First-principles data

Q: What does MACE-MPA-0 (machine-learned potential) give for Hf<sub>4</sub>AlC<sub>2</sub>Se [P-6m2, no. 187]?
A: The softest optical mode frequency at q = 0 (negative if unstable) is 58.64 cm⁻¹.

Task: estimate the BLYP result for Cs<sub>2</sub>KIrF<sub>6</sub> [Fm-3m, no. 225].
Answer: softest optical mode frequency at q = 0 (negative if unstable) 58.39 cm⁻¹

Q: What does PET-MAD-S 1.6 (machine-learned potential) give for Hf<sub>2</sub>Zn<sub>2</sub>Ga [Cmmm, no. 65]?
A: The softest optical mode frequency at q = 0 (negative if unstable) is 72.69 cm⁻¹.

Task: estimate the MACE-MPA-0 (machine-learned potential) result for LaPd<sub>4</sub>Sn<sub>2</sub> [P4<sub>2</sub>/mnm, no. 136].
Answer: softest optical mode frequency at q = 0 (negative if unstable) 27.00 cm⁻¹

Q: What does CHGNet 0.3.0 (machine-learned potential) give for W<sub>2</sub>TiVO<sub>8</sub> [Imm2, no. 44] (remark: doubtful: it relaxed to a cell whose proportions differ from the given one's by over 8%)?
A: The softest optical mode frequency at q = 0 (negative if unstable) is -50.24 cm⁻¹.

Q: What does PBEsol give for ZrAg<sub>2</sub>In [P4mm, no. 99]?
A: The softest optical mode frequency at q = 0 (negative if unstable) is 95.71 cm⁻¹.

Q: What does PET-OMat-S (machine-learned potential) give for Sc<sub>2</sub>MnGe<sub>2</sub> [P4/mbm, no. 127] (remark: not the ground state)?
A: The softest optical mode frequency at q = 0 (negative if unstable) is 95.14 cm⁻¹.

Task: estimate the PET-OMat-S (machine-learned potential) result for Y5CN4 [R-3m].
Answer: softest optical mode frequency at q = 0 (negative if unstable) 83.66 cm⁻¹

Q: What does PBEsol give for Mo<sub>2</sub>Ru<sub>3</sub>Ni [P-6m2, no. 187]?
A: The softest optical mode frequency at q = 0 (negative if unstable) is 68.66 cm⁻¹.

Q: What does PBEsol give for Bi<sub>5</sub>Sb<sub>7</sub> [Cm, no. 8]?
A: The softest optical mode frequency at q = 0 (negative if unstable) is 40.99 cm⁻¹.

Q: What does PBEsol give for RaCoO<sub>6</sub>At [P312, no. 149]?
A: The softest optical mode frequency at q = 0 (negative if unstable) is 74.61 cm⁻¹.

Task: estimate the PBEsol result for BaPd<sub>2</sub>Ge [R-3m, no. 166].
Answer: softest optical mode frequency at q = 0 (negative if unstable) 55.26 cm⁻¹